Computed values

atomic O adsorbed on GaAs(100)-(2×2), ending in As dimers with one H each, coverage 0.78 per nm², reacted: OH (with H from the surface, on As) by ωB97M-V//r²SCAN+rVV10 (remark: not checked against measurements; other products may be lower) -> reactive adsorption energy from the gas (negative if exothermic) -4.85 eV
S adatom on H-terminated Si(111), each top Si atom bearing one H, coverage 0.87 per nm², reacted: SH (with H from the surface, on Si) by RPBE-D3//r²SCAN+rVV10 (remark: not checked against measurements; other products may be lower) -> reactive adsorption energy from the gas (negative if exothermic) -3.69 eV
MoO₂Cl₂ on bare, buckled-dimer Si₀.₅Ge₀.₅(100) with p(2×2) periodicity, coverage 0.82 per nm², reacted: split into MoO2Cl (on Ge and Si) and Cl (on Si), 1 Mo-Cl bond opened by RPBE-D3//r²SCAN+rVV10 (remark: the same calculation in r2SCAN+rVV10 missed its lab check; one random arrangement of the alloy; other products may be lower) -> reactive adsorption energy from the gas (negative if exothermic) -2.55 eV
AlCl₃ on wurtzite ZnO(0001) fluorinated with 5.6 nm⁻² bridging F, coverage 0.92 per nm², reacted: split into AlCl2 (on F and Zn) and Cl (on Zn), 1 Al-Cl bond opened by HSE06-D3//r²SCAN+rVV10 (remark: not checked against measurements; the slab has an unscreened polarization field; counts from the monomer, though the vapour can be largely dimers; other products may be lower) -> reactive adsorption energy from the gas (negative if exothermic) -4.30 eV
SiH₄ on bare alpha-MoO₃(010), coverage 0.77 per nm², reacted: split into SiH2 (on O) and H2 (unbound), 2 Si-H bonds opened and 1 H-H bond formed by rev-vdW-DF2//r²SCAN+rVV10 (remark: not checked against measurements; electrons probably enter the slab's conduction band, so it's sensitive to the cell and method; other products may be lower) -> reactive adsorption energy from the gas (negative if exothermic) -2.02 eV
HF adsorbed on GaN(10-10), with one NH2 on each top Ga and one H on each top N, coverage 1.01 per nm², reacted: split into F (unbound) and H (on N), 1 F-H bond opened by rev-vdW-DF2//r²SCAN+rVV10 (remark: not checked against measurements; other products may be lower) -> reactive adsorption energy from the gas (negative if exothermic) -1.10 eV
O2 adsorbed on bare Ru(0001), coverage 0.99 per nm², reacted: split into 2 × O (on Ru), 1 O-O bond opened by r²SCAN+rVV10 (remark: this method missed its lab check; other products may be lower) -> reactive adsorption energy from the gas (negative if exothermic) -6.03 eV
AlMe3 adsorbed on bare rutile GeO2(110), coverage 0.93 per nm², reacted: split into AlCH3 (on O) and 2 × CH3 (on Ge), 2 Al-C bonds opened by RPBE-D3//r²SCAN+rVV10 (remark: not checked against measurements; depends on the slab's thickness; counts from the monomer, though the vapour can be largely dimers; other products may be lower) -> reactive adsorption energy from the gas (negative if exothermic) -3.28 eV
trimethylindium on clean Ta(110), coverage 0.81 per nm², reacted: split into InCH3 (on Ta) and 2 × CH3 (on Ta), 2 In-C bonds opened by r²SCAN+rVV10 (remark: this method missed its lab check; other products may be lower) -> reactive adsorption energy from the gas (negative if exothermic) -4.91 eV
β-Si₃N₄(0001) surface bearing 6.0 NH₂ and 6.0 NH per nm², with adsorbed XeF₂, coverage 0.67 per nm², reacted: split into Xe (unbound), F (unbound) and F (on Si), 2 Xe-F bonds opened by ωB97M-V//r²SCAN+rVV10 (remark: not checked against measurements) -> reactive adsorption energy from the gas (negative if exothermic) -3.15 eV
NF₃ on the α-cristobalite SiO₂(101) facet with 4.9 Si–CH₃ moieties per nm², coverage 0.61 per nm², reacted: split into CH3NF2 (with CH3 from the surface, unbound) and F (on Si), 1 F-N bond opened by rev-vdW-DF2//r²SCAN+rVV10 (remark: not checked against measurements; other products may be lower) -> reactive adsorption energy from the gas (negative if exothermic) -3.28 eV
BCl₃ on rutile SnO₂(110) with a fluorinated surface of 4.7 terminal and 4.7 bridging F per nm², coverage 0.78 per nm², reacted: split into BFCl2 (with F from the surface, unbound) and Cl (on Sn), 1 B-Cl bond opened by r²SCAN+rVV10 (remark: not checked against measurements; depends on the slab's thickness; other products may be lower) -> reactive adsorption energy from the gas (negative if exothermic) -1.23 eV
trisilylamine adsorbed on bare Mo(110), coverage 0.89 per nm², reacted: split into Si3NH7 (on Mo) and 2 × H (on Mo), 2 Si-H bonds opened by vdW-DF2 (remark: the same calculation in r2SCAN+rVV10 missed its lab check; other products may be lower) -> reactive adsorption energy from the gas (negative if exothermic) -3.02 eV
HCl/RuAl(110) adsorption system with a bare substrate, coverage 1.00 per nm², reacted: split into Cl (on Al and Ru) and H (on Ru), 1 Cl-H bond opened by rev-vdW-DF2 (remark: the same calculation in r2SCAN+rVV10 missed its lab check; other products may be lower) -> reactive adsorption energy from the gas (negative if exothermic) -2.12 eV
HF on hydroxylated β-Ga₂O₃(010) (5.8 terminal and 5.8 bridging OH per nm²), coverage 0.73 per nm², reacted: split into F (on Ga) and OH2 (with OH from the surface, unbound), 1 F-H bond opened by ωB97M-V//r²SCAN+rVV10 (remark: not checked against measurements; other products may be lower) -> reactive adsorption energy from the gas (negative if exothermic) -1.18 eV
N₂H₄ on O-terminated TiN(111), with 1 ML O in the next-layer N sites and 1/3 of the O atoms capped by H, coverage 1.08 per nm², reacted: N2H5 (with H from the surface, unbound) by r²SCAN+rVV10 (remark: not checked against measurements; an idealized termination; other products may be lower) -> reactive adsorption energy from the gas (negative if exothermic) -0.96 eV
B₂H₆ over hydroxylated h-La₂O₃(0001) (hexagonal, 10.0 OH per nm²), coverage 0.83 per nm², reacted: 1 of its B on 1 O, 1 of its H on 1 La, rearranged, and in the adsorbate 1 B-H bond opened, and in the surface 1 O-H bond opened and 1 O-H bond formed by r²SCAN+rVV10 (remark: not checked against measurements; one of several forms of this termination; the surface is metastable, as it has a lower form; other products may be lower) -> reactive adsorption energy from the gas (negative if exothermic) -1.76 eV
HBr on an initially clean, non-crystalline InGaZnO₄ surface, coverage 0.86 per nm², reacted: split into Br (on Zn) and H (on O), 1 Br-H bond opened by HSE06-D3//r²SCAN+rVV10 (remark: not checked against measurements; one small patch, and a learned potential made the glass) -> reactive adsorption energy from the gas (negative if exothermic) -2.88 eV
adsorbed S atom on amorphous Al₂O₃ (7.2 OH/nm²), coverage 0.90 per nm², reacted: SOH (with OH from the surface, on Al) by r²SCAN+rVV10 (remark: not checked against measurements; one small patch, and a learned potential made the glass; the surface is metastable, as it has a lower form; other products may be lower) -> reactive adsorption energy from the gas (negative if exothermic) -1.59 eV
clean p(2×2) Ge(100) with tilted (buckled) surface dimers and adsorbed NH, coverage 0.78 per nm², reacted: its N on 2 Ge, inserted into a surface bond, and in the surface 1 Ge-Ge bond opened by rev-vdW-DF2//r²SCAN+rVV10 (remark: the same calculation in r2SCAN+rVV10 missed its lab check; other products may be lower) -> reactive adsorption energy from the gas (negative if exothermic) -4.03 eV
Ta(NtBu)(NEt2)3 adsorbed on amorphous HfO2 with 6.7 OH per nm², coverage 0.42 per nm², reacted: TaC16H40N4 (with H from the surface, on O) by RPBE-D3//r²SCAN+rVV10 (remark: not checked against measurements; one small patch, and a learned potential made the glass; other products may be lower) -> reactive adsorption energy from the gas (negative if exothermic) -1.86 eV
SiH₃Cl on the bare rhodium (111) surface, coverage 1.01 per nm², reacted: split into SiCl (on Rh) and 3 × H (on Rh), 3 Si-H bonds opened by vdW-DF2 (remark: the same calculation in r2SCAN+rVV10 missed its lab check) -> reactive adsorption energy from the gas (negative if exothermic) -2.13 eV
SiHCl₃ on O-precovered Ir(111) (quarter monolayer, fcc hollows, 2×2 periodicity), coverage 0.98 per nm², reacted: split into SiCl2 (on Ir and O), H (on O) and Cl (on Ir), 1 Si-H and 1 Si-Cl bonds opened by rev-vdW-DF2 (remark: not checked against measurements; other products may be lower) -> reactive adsorption energy from the gas (negative if exothermic) -2.81 eV
Ta(NtBu)(NEt2)3 adsorbed on bare monoclinic ZrO2(-111), coverage 0.56 per nm², reacted: split into TaC12H29N3 (on O and Zr) and C4H10N (on Zr), 1 Ta-N bond opened by r²SCAN+rVV10 (remark: not checked against measurements; other products may be lower) -> reactive adsorption energy from the gas (negative if exothermic) -2.96 eV